DFT results

formula & space group & case & theory & remark & result \\
\hline
Ta2WPd & P4/nmm & (001) surface & r2SCAN & on (001), next to Pd & ΔE‡_diss from H$_2$O(g) (r²SCAN) 0.41 eV; r²SCAN barrier height ΔE‡ for dissociating adsorbed H$_2$O 0.87 eV; r2SCAN TS energy for H$_2$O dissociation relative to the gas-phase molecule and clean surface 0.41 eV; r2SCAN energy of H$_2$O fragments coadsorbed on neighboring sites -0.54 eV \\
Mg$_4$W$_3$O$_{14}$ & C2/c & - & r2SCAN+U & - & surface V_O formation energy 4.34 eV \\
AlScMgSe$_4$ & Pnma & - & r2SCAN & - & total magnetic moment per atom 0.00 μB/atom \\
NbGa2 & I41/amd & - & r2SCAN & - & total magnetic moment per atom 0.00 μB/atom \\
NbAg$_3$S$_4$ & P-43n & - & r2SCAN+rVV10 & - & mass per unit volume 5.21 g/cc; cohesion energy 4.03 eV per atom \\
PtTe16S7O56 & Pm & - & r2SCAN+rVV10 & - & formation energy per atom -1.18 eV per atom \\
V2GaAl20 & Fd-3m & compare: mixture & LDA against the same mixture & - & LDA decomposition energy (compound minus competing-phase mixture) 8 meV per atom \\
TaAcO$_4$ & Cmc2$_1$ & - & HSE06 & - & volume per atom 14.2 Å3/atom \\
L10 NiFe & - & - & r2SCAN & - & average vacancy-set energy 1.89 eV \\
pyrochlore Ir$_2$La$_2$O$_7$ & - & species: H2 & r2SCAN & - & energy release (−ΔE) on reactive uptake of H$_2$ 2.04 eV per molecule; relative mass taken up as H$_2$ in the first step 0.20 % \\
Pt$_{12}$Th & Immm & (011)-oriented surface & r2SCAN & - & surface energy σ 1.48 J/m^2 \\
In$_7$As$_5$Te$_3$ & Cm & - & r2SCAN+rVV10 & - & total magnetic moment per atom 0.00 μB/atom \\
ZnCu$_4$Th & F-43m & (110)-oriented surface & r2SCAN & - & work function φ 4.16 eV \\
tungstia & P-3m1 & - & r2SCAN & - & area-averaged γ of the equilibrium crystal shape (ECS) 0.50 J/m^2; relative area of the most exposed facet family in the Wulff construction 58 %; flatness of the equilibrium crystal shape 1.34; elongation of the equilibrium crystal shape 1; equilibrium crystal shape (ECS) sphericity Ψ 0.83; 5 nm particle formation energy -2.243 eV per atom \\
modified-fluorite ruthenia & - & (100)-oriented surface & r2SCAN & - & surface energy σ 1.75 J/m^2 \\
Nb$_8$Al$_7$FeO$_{32}$ & Pm & - & r2SCAN & - & theoretical bandgap 2.05 eV \\
AlRe$_2$Ti$_3$B$_4$ & P6$_3$/mmc & - & r2SCAN & - & volume per atom 11.2 Å3/atom \\
tantalum(IV) telluride & C2/c & - & r2SCAN+D4 & - & formation energy per atom -0.41 eV per atom \\
TaGaNaN$_3$ & P6$_3$mc & - & r2SCAN & - & total magnetic moment per atom 0.00 μB/atom \\
Rh$_2$BeS$_4$ & Fd-3m & - & r2SCAN & - & volume per atom 16.2 Å3/atom \\
Ca2AlTaO6 & P21/c & ion: Mn2+, site: Ca & r2SCAN+U, scaled to measurement & - & r²SCAN+U emission energy E$_{em}$ of Mn²⁺ 2.03 eV \\
InAuPd$_2$ & I4/mmm & - & r2SCAN & - & formation energy per atom -0.47 eV per atom \\
Cd$_{26}$BaS$_{27}$ & Fm-3m & - & r2SCANh & - & theoretical bandgap 1.59 eV \\
Co$_4$NiTe$_4$ & P-1 & - & r2SCAN & - & total magnetic moment per atom 0.12 μB/atom \\